{"formula": "rhombohedral ZnHgSSe", "sg": "No. 160", "case": "-1% equibiaxial strain in (0001)", "xc": "PET-OMAD-S (machine-learned potential)", "energy relative to the unstrained cell [meV/atom]": 1.516, "mean in-plane stress, positive in tension [GPa]": -1.022}
{"formula": "rhombohedral Cd2SSe", "sg": "No. 166", "case": "-0.8% equibiaxial strain in (0001)", "xc": "DFT (PBE)", "energy relative to the unstrained cell [meV/atom]": 0.996, "mean in-plane stress, positive in tension [GPa]": -0.884}
{"formula": "monoclinic Ga5In3N8", "sg": "No. 6", "case": "(001) in-plane biaxial strain of +1.5%, no out-of-plane cell relaxation", "xc": "GFN1-xTB (tight binding)", "energy relative to the unstrained cell [meV/atom]": 4.279, "mean in-plane stress, positive in tension [GPa]": 3.052}
{"formula": "tetragonal ZrHfSi2O8", "sg": "No. 119", "case": "+2% equibiaxial strain in (110)", "xc": "DFT (PBEsol)", "energy relative to the unstrained cell [meV/atom]": 8.384, "mean in-plane stress, positive in tension [GPa]": 6.317}
{"formula": "orthorhombic TiSi", "sg": "No. 65", "case": "+2% axial strain in the [010] direction", "xc": "MACE-MPA-0 (machine-learned potential)", "energy relative to the unstrained cell [meV/atom]": 0.851, "uniaxial stress, positive in tension [GPa]": 1.020}
{"formula": "Zn4S3Se", "sg": "P3m1", "case": "+1.5% biaxial strain in the (11-20) plane", "xc": "DFT (PBEsol)", "energy relative to the unstrained cell [meV/atom]": 3.541, "mean in-plane stress, positive in tension [GPa]": 1.991}
{"formula": "tetragonal ZnCdMg6O8", "sg": "No. 123", "case": "(001) in-plane biaxial strain of +1.5%, no out-of-plane cell relaxation", "xc": "DFT (PBE)", "energy relative to the unstrained cell [meV/atom]": 4.419, "mean in-plane stress, positive in tension [GPa]": 4.694}
{"formula": "MgZnO2", "sg": "P4/mmm", "case": "+3% biaxial strain in the (001) plane", "xc": "DFT (r2SCAN)", "energy relative to the unstrained cell [meV/atom]": 13.44, "mean in-plane stress, positive in tension [GPa]": 7.227}
{"formula": "orthorhombic HfGeSi2O8", "sg": "No. 47", "case": "+1.2% axial strain in the [100] direction", "xc": "PET-OMAD-S (machine-learned potential)", "energy relative to the unstrained cell [meV/atom]": 1.575, "uniaxial stress, positive in tension [GPa]": 4.514}
{"formula": "monoclinic PtSnS4", "sg": "No. 10", "case": "(100) in-plane biaxial strain of +2%, no out-of-plane cell relaxation", "xc": "DFT-LDA", "remark": "doubtful: it includes the strain energy of another functional's geometry", "energy relative to the unstrained cell [meV/atom]": 19.43}
{"formula": "SnPbO2", "case": "2D slab, strained +1% along both in-plane axes", "xc": "LAK", "energy relative to the unstrained cell [meV/atom]": 0.787, "mean in-plane stress, positive in tension [N/m]": 0.648}
{"formula": "hexagonal WS2", "sg": "No. 194", "case": "+3% equibiaxial strain in (0001)", "xc": "PBE+D3(BJ)", "energy relative to the unstrained cell [meV/atom]": 27.89, "mean in-plane stress, positive in tension [GPa]": 8.128}